First-principles data

GGA-PBEsol gives ordered Sn0.125Si0.875C [R3m, #160] a directionally averaged hole effective mass (harmonic mean) of 0.611 m_0.
r2SCAN-L gives AgTaO3 (silver tantalate) [C2/m, #12] a directionally averaged hole effective mass (harmonic mean) of 1.411 m_0.
LDA gives Ga2CS [I-42d, #122] (on the lattice of Al2CS) a directionally averaged hole effective mass (harmonic mean) of 0.337 m_0.
HSE06 gives beta-TaNO (at 15 GPa) (remark: doubtful) a directionally averaged hole effective mass (harmonic mean) of 1.282 m_0.
LDA gives IrLi2CuH6 [P-3m1, #164] a directionally averaged hole effective mass (harmonic mean) of 0.612 m_0, a GH of 17.17 GPa, an aggregate Young's modulus Y (VRH) of 45.59 GPa, an elastic tensor component C11 of 77.11 GPa and an elastic tensor component C12 of 14.77 GPa.
optB88-vdW gives ZnAuAgSiS4 [I-4, #82] (-1% biaxial strain in the (001) plane) a directionally averaged hole effective mass (harmonic mean) of 0.949 m_0.
r2SCAN+D3(BJ) gives C6H4Te4 [P21/c, #14] a directionally averaged hole effective mass (harmonic mean) of 0.689 m_0.
rev-vdW-DF2 predicts that ScSeF [Pmmn] (remark: doubtful) has a directionally averaged hole effective mass (harmonic mean) of 0.449 m_0.
rSCAN predicts that C14H16N2S6 [P-1] (at 4 GPa) (remark: doubtful) has a directionally averaged hole effective mass (harmonic mean) of 1.090 m_0.
r²SCAN predicts that AlGaMgS3Se [Cc, #9] (remark: doubtful) has a directionally averaged hole effective mass (harmonic mean) of 1.028 m_0.
AM05 gives Ca2TeF2 [P-3m1, #164] (-0.5% biaxial strain in the (11-20) plane) (remark: doubtful) a directionally averaged hole effective mass (harmonic mean) of 0.628 m_0.
GGA-PBEsol predicts that LiAg2SbS4 [I-42m, #121] has a directionally averaged hole effective mass (harmonic mean) of 0.295 m_0, a GH of 12.28 GPa, an aggregate Young's modulus Y (VRH) of 33.76 GPa, an elastic tensor component C11 of 51.33 GPa and an elastic tensor component C12 of 37.76 GPa.
LDA predicts that Al3Ga5Se7S [P3m1, #156] (at 1.5 GPa) has a directionally averaged hole effective mass (harmonic mean) of 0.327 m_0.
r2SCAN+SOC gives SnLi4SiS6 [Cm, #8] a directionally averaged hole effective mass (harmonic mean) of 1.146 m_0.
TM predicts that PtNiO4 [P-3m1, #164] (-3% uniaxial strain along [0001]) (remark: doubtful: the gap is so narrow that the bands may be inverted) has a directionally averaged hole effective mass (harmonic mean) of 2.273 m_0.
rSCAN gives Ga6P4SbAs [C222, #21] a directionally averaged hole effective mass (harmonic mean) of 0.178 m_0.